Calculated properties

Calculations on tetragonal AlBAs2 in P-4m2 (+1.6% [001] uniaxial strain, lateral dimensions fixed) with HSE06 yield a calculated band gap of 1.3 eV.
In the lab, unstrained SrHfO3 (cubic perovskite, Pm-3m) shows a band gap of 6.1 eV. Calculations on tetragonal perovskite strontium hafnate (+1% isotropic strain within the (001) plane) with HSE06 yield a calculated band gap of 5.7 eV.
Calculations on monoclinic SrAg2GeS2Se2 in C2 with HSE06 yield a calculated band gap of 1.1 eV.
Calculations on rhombohedral Sc2SbSe in R-3m with SCAN yield a calculated band gap of 0.0 eV.
Calculations on monoclinic Cs3RbAu2P2 in Pm (+1.5% isotropic strain within the (001) plane) with HSE06 yield a calculated band gap of 1.4 eV.
Calculations on tetragonal CsNaOsO4 in I-4 (-1.5% isotropic strain within the (100) plane) with DSH yield a calculated band gap of 5.1 eV.
Calculations on Cs3RbBr4 in Cmmm (+2% uniaxial strain along [001]) with HSE06 yield a calculated band gap of 5.4 eV.
With HSE06+D3(BJ), we obtain for monoclinic TiMoReS6 in Cm (under 3 GPa pressure) a calculated band gap of 0.0 eV.
With DSH, we obtain for ilmenite-type zinc metagermanate in R-3 (+2.4% isotropic strain within the (0001) plane) a calculated band gap of 5.2 eV.
Calculations on ScCuTe2 in P-421m with HSE06 yield a calculated band gap of 1.0 eV.
Calculations on trigonal BAl3N2As2 in P3m1 with HISS yield a calculated band gap of 0.0 eV.
Calculations on Mg3Cd2 in C2/m with LDA yield a calculated band gap of 0.0 eV.